* amorphous InGaZnO4 cooled from the melt at 270 K/ps, Zn atom (bonded to 4 O; 1.85 Å from the defect) at an O vacancy (charge +2; the missing O was bonded to 1 In and 2 Zn; nearest metals Zn at 1.9 Å, Zn at 2.3 Å, In at 2.4 Å, Zn at 3.3 Å and In at 3.3 Å): r²SCAN (remark: not checked against measurements; a learned potential made the glass; without the cell's charged background, about 0.2 eV higher per unit of positive charge; with the core hole its sign may differ) initial-state Zn 1s core-level binding energy shift relative to the Zn average in the defect-free film 0.29 eV, Zn 1s binding energy shift without final-state effects, relative to the same atom in the absence of the defect 0.21 eV
* amorphous multicomponent oxide with In, Ga and Zn cations in a mole ratio of 5:1:6, Zn atom (bonded to 4 O; 3.43 Å from the defect) at interstitial H (charge +1; as a hydroxyl; nearest metals Zn at 2.6 Å, In at 2.7 Å, In at 2.7 Å, In at 2.9 Å and Zn at 2.9 Å): r²SCAN (remark: not checked against measurements; a learned potential made the glass; without the cell's charged background, about 0.2 eV higher per unit of positive charge; with the core hole its sign may differ) initial-state Zn 1s core-level binding energy shift relative to the Zn average in the defect-free film -0.31 eV, Zn 1s binding energy shift without final-state effects, relative to the same atom in the absence of the defect 0.01 eV
* In-Zn-O in the amorphous phase (In:Zn at. ratio 1:3), Zn atom (bonded to 4 O; 3.82 Å from the defect) at an O vacancy holding one H (charge +1; as H on metal; the missing O was bonded to 1 In and 3 Zn; nearest metals Zn at 1.7 Å, In at 2.1 Å, Zn at 2.2 Å, Zn at 2.5 Å and Zn at 3.1 Å): r²SCAN (remark: not checked against measurements; a learned potential made the glass; without the cell's charged background, about 0.2 eV higher per unit of positive charge; with the core hole its sign may differ) initial-state Zn 1s core-level binding energy shift relative to the Zn average in the defect-free film 0.06 eV, Zn 1s binding energy shift without final-state effects, relative to the same atom in the absence of the defect 0.32 eV
* amorphous multicomponent oxide with In, Ga and Zn cations in a mole ratio of 2:1:1, Zn atom (bonded to 4 O; 3.88 Å from the defect) at an O vacancy (charge +2; the missing O was bonded to 1 In, 2 Ga and 1 Zn; nearest metals Ga at 2.1 Å, Ga at 2.2 Å, In at 2.7 Å, Ga at 3.0 Å and Zn at 3.1 Å): r²SCAN (remark: not checked against measurements; a learned potential made the glass; includes a lasting rearrangement of the glass; without the cell's charged background, about 0.2 eV higher per unit of positive charge; with the core hole its sign may differ) initial-state Zn 1s core-level binding energy shift relative to the Zn average in the defect-free film -0.09 eV, Zn 1s binding energy shift without final-state effects, relative to the same atom in the absence of the defect 0.08 eV
* amorphous multicomponent oxide with In, Ga and Zn cations in a mole ratio of 1:3:6, Zn atom (bonded to 4 O; 2.46 Å from the defect) at interstitial H (charge -1; as a hydroxyl; nearest metals Ga at 2.4 Å, Zn at 2.5 Å, Zn at 2.6 Å, Zn at 2.7 Å and Ga at 2.9 Å): r²SCAN (remark: not checked against measurements; a learned potential made the glass; metals trap two of the electrons, and in HSE06 such forms are almost never as stable as charge +1; includes a lasting rearrangement of the glass; without the cell's charged background, about 0.2 eV higher per unit of positive charge; with the core hole its sign may differ) initial-state Zn 1s core-level binding energy shift relative to the Zn average in the defect-free film 0.02 eV, Zn 1s binding energy shift without final-state effects, relative to the same atom in the absence of the defect -0.02 eV
* In-Zn-O in the amorphous phase (In:Zn at. ratio 1:1), Zn atom (bonded to 4 O; 3.40 Å from the defect) at an O vacancy (charge +2; the missing O was bonded to 3 In and 2 Zn; nearest metals In at 2.0 Å, In at 2.4 Å, Zn at 2.5 Å, Zn at 2.7 Å and In at 2.7 Å): r²SCAN (remark: not checked against measurements; a learned potential made the glass; without the cell's charged background, about 0.2 eV higher per unit of positive charge; with the core hole its sign may differ) initial-state Zn 1s core-level binding energy shift relative to the Zn average in the defect-free film 0.18 eV, Zn 1s binding energy shift without final-state effects, relative to the same atom in the absence of the defect 0.23 eV
* amorphous In-Ga-Zn oxide (In:Ga:Zn = 1:1:2), Zn atom (bonded to 4 O; 3.34 Å from the defect) at interstitial H (charge -1; as a hydroxyl; nearest metals Zn at 2.3 Å, Zn at 2.3 Å, Ga at 2.5 Å, Ga at 2.8 Å and In at 3.0 Å): r²SCAN (remark: not checked against measurements; a learned potential made the glass; metals trap two of the electrons, and in HSE06 such forms are almost never as stable as charge +1; without the cell's charged background, about 0.2 eV higher per unit of positive charge; with the core hole its sign may differ) initial-state Zn 1s core-level binding energy shift relative to the Zn average in the defect-free film -0.18 eV, Zn 1s binding energy shift without final-state effects, relative to the same atom in the absence of the defect -0.04 eV
* amorphous In-Ga-Zn oxide (In:Ga:Zn = 1:2:1), Zn atom (bonded to 3 O; to 4 O without the defect; 2.08 Å from the defect) at an O vacancy holding one H (charge +1; as H on metal; the missing O was bonded to 1 Ga and 3 Zn; nearest metals Zn at 1.7 Å, Zn at 1.9 Å, Zn at 2.1 Å, Ga at 2.7 Å and In at 3.5 Å): r²SCAN (remark: not checked against measurements; a learned potential made the glass; without the cell's charged background, about 0.2 eV higher per unit of positive charge; with the core hole its sign may differ) initial-state Zn 1s core-level binding energy shift relative to the Zn average in the defect-free film 0.95 eV, Zn 1s binding energy shift without final-state effects, relative to the same atom in the absence of the defect 0.97 eV
* amorphous multicomponent oxide with In, Ga and Zn cations in a mole ratio of 2:1:2, Zn atom (bonded to 4 O; 2.67 Å from the defect) at interstitial H (charge -1; as a hydroxyl; nearest metals In at 2.6 Å, Zn at 2.7 Å, In at 2.7 Å, In at 2.7 Å and In at 2.8 Å): r²SCAN (remark: not checked against measurements; a learned potential made the glass; it may ionize in a larger cell; metals trap two of the electrons, and in HSE06 such forms are almost never as stable as charge +1; includes a lasting rearrangement of the glass; without the cell's charged background, about 0.2 eV higher per unit of positive charge; with the core hole its sign may differ) initial-state Zn 1s core-level binding energy shift relative to the Zn average in the defect-free film 0.33 eV, Zn 1s binding energy shift without final-state effects, relative to the same atom in the absence of the defect 0.48 eV
* Ga-Zn-O in the amorphous phase (Ga:Zn at. ratio 1:1), Zn atom (bonded to 4 O; to 5 O without the defect; 3.64 Å from the defect) at an O vacancy (charge +2; the missing O was bonded to 1 Ga and 3 Zn; nearest metals Zn at 2.0 Å, Zn at 2.3 Å, Zn at 2.5 Å, Ga at 3.2 Å and Ga at 3.2 Å): r²SCAN (remark: not checked against measurements; a learned potential made the glass; includes a lasting rearrangement of the glass; without the cell's charged background, about 0.2 eV higher per unit of positive charge; with the core hole its sign may differ) initial-state Zn 1s core-level binding energy shift relative to the Zn average in the defect-free film 0.91 eV, Zn 1s binding energy shift without final-state effects, relative to the same atom in the absence of the defect 0.69 eV
* amorphous multicomponent oxide with In, Ga and Zn cations in a mole ratio of 1:3:2, Zn atom (with a share of the trapped electrons; neighbours O at 1.94 and 1.98 Å; nearest metal Ga at 2.43 Å; 1.22 Å from the defect) at an O vacancy holding one H (charge -1; as H on metal; the missing O was bonded to 2 Ga and 1 Zn; nearest metals Zn at 1.2 Å, Ga at 1.8 Å, Ga at 2.2 Å, Zn at 3.1 Å and Zn at 3.6 Å): r²SCAN (remark: not checked against measurements; a learned potential made the glass; metals trap two of the electrons, and in HSE06 such forms are almost never as stable as charge +1; includes a lasting rearrangement of the glass; without the cell's charged background, about 0.2 eV higher per unit of positive charge; with the core hole its sign may differ) initial-state Zn 1s core-level binding energy shift relative to the Zn average in the defect-free film 0.94 eV, Zn 1s binding energy shift without final-state effects, relative to the same atom in the absence of the defect 1.02 eV
* Ga-Zn-O in the amorphous phase (Ga:Zn at. ratio 1:2), Zn atom (bonded to 4 O; 3.35 Å from the defect) at interstitial H (charge -1; as H on metal; nearest metals Zn at 1.6 Å, Zn at 1.8 Å, Zn at 2.8 Å, Zn at 3.2 Å and Ga at 3.3 Å): r²SCAN (remark: not checked against measurements; a learned potential made the glass; usually not the lowest form at this charge; includes a lasting rearrangement of the glass; without the cell's charged background, about 0.2 eV higher per unit of positive charge; with the core hole its sign may differ) initial-state Zn 1s core-level binding energy shift relative to the Zn average in the defect-free film -0.01 eV, Zn 1s binding energy shift without final-state effects, relative to the same atom in the absence of the defect -0.15 eV
* amorphous In-Ga-Zn oxide (In:Ga:Zn = 1:1:4), Zn atom (bonded to 5 O; 3.93 Å from the defect) at interstitial H (charge +1; as a hydroxyl; nearest metals Zn at 2.3 Å, Zn at 2.4 Å, Zn at 2.4 Å, In at 2.5 Å and Zn at 2.6 Å): r²SCAN (remark: not checked against measurements; a learned potential made the glass; includes a lasting rearrangement of the glass; without the cell's charged background, about 0.2 eV higher per unit of positive charge; with the core hole its sign may differ) initial-state Zn 1s core-level binding energy shift relative to the Zn average in the defect-free film -0.09 eV, Zn 1s binding energy shift without final-state effects, relative to the same atom in the absence of the defect -0.19 eV
* amorphous multicomponent oxide with In, Ga and Zn cations in a mole ratio of 5:1:3, Zn atom (neighbours O at 1.95, 1.95, 1.95 and 2.05 Å; nearest metal In at 2.92 Å), undefected host, quenched structure no. 1: r²SCAN (remark: not checked against measurements; a learned potential made the glass) initial-state Zn 1s core-level binding energy shift relative to the Zn average in the defect-free film 0.10 eV
* amorphous In-Ga-Zn oxide (In:Ga:Zn = 1:4:1), Zn atom (neighbours O at 1.91, 1.99 and 2.03 Å; H at 1.72 Å; nearest metal Ga at 3.12 Å; 1.72 Å from the defect) at an O vacancy holding one H (charge +1; as H on metal; the missing O was bonded to 1 In and 2 Ga; nearest metals Zn at 2.0 Å, In at 2.3 Å, Ga at 2.7 Å, Ga at 3.1 Å and Ga at 3.4 Å): r²SCAN (remark: not checked against measurements; a learned potential made the glass; includes a lasting rearrangement of the glass; without the cell's charged background, about 0.2 eV higher per unit of positive charge; with the core hole its sign may differ) initial-state Zn 1s core-level binding energy shift relative to the Zn average in the defect-free film 0.44 eV, Zn 1s binding energy shift without final-state effects, relative to the same atom in the absence of the defect -0.02 eV
* In-Zn-O in the amorphous phase (In:Zn at. ratio 2:1), Zn atom (bonded to 4 O; 3.79 Å from the defect) at an O vacancy holding two H (charge 0; as two H on metals; the missing O was bonded to 4 In; nearest metals In at 2.1 Å, In at 2.2 Å, In at 2.7 Å, In at 3.0 Å and In at 3.5 Å): r²SCAN (remark: not checked against measurements; a learned potential made the glass; the structure isn't a minimum in HSE06; with the core hole its sign may differ) initial-state Zn 1s core-level binding energy shift relative to the Zn average in the defect-free film -0.43 eV, Zn 1s binding energy shift without final-state effects, relative to the same atom in the absence of the defect -0.23 eV
* amorphous multicomponent oxide with In, Ga and Zn cations in a mole ratio of 3:1:2, Zn atom (bonded to 4 O; 3.66 Å from the defect) at an O vacancy (charge +2; the missing O was bonded to 3 In and 1 Zn; nearest metals Zn at 1.9 Å, In at 1.9 Å, In at 2.6 Å, In at 2.9 Å and In at 3.0 Å): r²SCAN (remark: not checked against measurements; a learned potential made the glass; without the cell's charged background, about 0.2 eV higher per unit of positive charge; with the core hole its sign may differ) initial-state Zn 1s core-level binding energy shift relative to the Zn average in the defect-free film -0.04 eV, Zn 1s binding energy shift without final-state effects, relative to the same atom in the absence of the defect 0.43 eV
* Ga-Zn-O in the amorphous phase (Ga:Zn at. ratio 1:5), Zn atom (bonded to 4 O; 3.53 Å from the defect) at an O vacancy holding two H (charge 0; as two H on metals; the missing O was bonded to 2 Ga and 1 Zn; nearest metals Ga at 1.7 Å, Zn at 1.9 Å, Ga at 2.9 Å, Zn at 3.4 Å and Zn at 3.6 Å): r²SCAN (remark: not checked against measurements; a learned potential made the glass; includes a lasting rearrangement of the glass; with the core hole its sign may differ) initial-state Zn 1s core-level binding energy shift relative to the Zn average in the defect-free film -0.27 eV, Zn 1s binding energy shift without final-state effects, relative to the same atom in the absence of the defect -0.01 eV
* amorphous In-Ga-Zn oxide (In:Ga:Zn = 4:2:3), Zn atom (bonded to 4 O; 2.30 Å from the defect) at interstitial H (charge +1; as a hydroxyl; nearest metals Zn at 2.3 Å, Zn at 2.4 Å, In at 2.7 Å, In at 2.8 Å and Ga at 2.9 Å): r²SCAN (remark: not checked against measurements; a learned potential made the glass; the structure isn't a minimum in HSE06; includes a lasting rearrangement of the glass; without the cell's charged background, about 0.2 eV higher per unit of positive charge; with the core hole its sign may differ) initial-state Zn 1s core-level binding energy shift relative to the Zn average in the defect-free film 0.12 eV, Zn 1s binding energy shift without final-state effects, relative to the same atom in the absence of the defect -0.23 eV